formula; symmetry; system; theory; remark; result
hexagonal Se1 Te2; P63mc, hexagonal; -; r2SCAN+D3(BJ); -; volume 30.4 Å³/atom
YSc2N3; Cmcm; (100) surface, 5.7 Å film; TASK; -; ionization energy 3.32 eV
tetragonal Li4 O5 U1; I4/m, tetragonal; -; PBEsol+SOC; -; volume 9.8 Å³/atom
tetragonal Hf4 Ir1 Ru3(100) slab; I4/mmm, tetragonal; t_film = 6.8 Å; HSE06; doubtful: it includes the strain energy of another functional's geometry; surface energy 2.33 J/m2
orthorhombic Al1 La5 Ni2; Fmmm, orthorhombic; iron-on-nickel substitution, sublattice concentration 1/8; HSE06; doubtful: a missing or small moment may come from starting with too little spin, or none; density of states within about 0.4 eV of the Fermi level 0.832 states/eV per atom
trigonal Ca1 Cd1 Cs2 I6(10-10) slab; P-3m1, trigonal; t_film = 7.1 Å; LDA; doubtful: it includes the strain energy of another functional's geometry; surface energy 0.12 J/m2
tetragonal Ba1 P2 V2; I4/mmm, tetragonal; molybdenum-on-vanadium substitution, sublattice concentration 1/10; r2SCAN+rVV10; -; substitution energy 0.42 eV
orthorhombic Ba1 Mg1 O2; Pnma, orthorhombic; -; PBEsol; -; volume 15.4 Å³/atom
rhombohedral As1 In4 P3(11-20) slab; R3m, rhombohedral; t_film = 4.2 Å; PBEsol+D3(BJ); doubtful: it includes the strain energy of another functional's geometry; surface energy 0.76 J/m2
Ca3Ru4Ge4; I-43m; Ga substituting for Ge, 1 in 12; PBEsol; -; substitution energy 0.59 eV
trigonal Li1 Na1 O2 Zn1; P3m1, trigonal; aluminum-on-zinc substitution, sublattice concentration 1/9; HSE06; -; "calculated widest gap near the Fermi level 3.182 eV; calculated gap between filled and empty levels 0.000 eV"
tetragonal As3 Ga4 In1 P2; I-4m2, tetragonal; neutral lithium interstitial defect, pure-element reservoirs, 50-atom supercell; HSE06; doubtful: it includes the strain energy of another functional's geometry; formation energy 0.72 eV
monoclinic Se8 Sn1 V2 Zr1; C2, monoclinic; 2D sheet, 1-layer; r2SCAN+D3(BJ); -; "mean distance to the nearest neighbour 2.540 Å; height between the outermost atoms 3.175 Å; lattice constant a 6.219 Å; lattice constant b 7.364 Å"
monoclinic In3 Y1; C2/m, monoclinic; neutral indium on the yttrium site (site 2 of 2), 36-atom cell, In-rich growth conditions; PET-OMAD-S (machine-learned potential); -; formation energy 0.53 eV
tetragonal Ga2 Nb1 Ta2(100) slab; P4/mbm, tetragonal; t_film = 6.8 Å; r2SCAN; -; "mean distance to the nearest neighbour 2.609 Å; distance between the film's outermost nuclei 5.593 Å; shortest distance between two atoms 2.571 Å"
Ca3YPt4; I4/mmm; neutral Ca-on-Y antisite, 32-atom cell; r2SCAN+SOC; -; density of states within about 0.4 eV of the Fermi level 0.285 states/eV per atom